DFT results

Q: What does PET-OMAD-S+D3(BJ) (machine-learned potential) give for WMoS₂Se₂ (space group Cm) (+1.2% uniaxial strain along [001])?
A: The volume is 17.7 Å³/atom.